Simulation summary

compound; space group; theory; electronic part of the relative permittivity at the r²SCAN level
orthorhombic Cs2GeCl4; Cmcm; DFT (r2SCAN); 3.37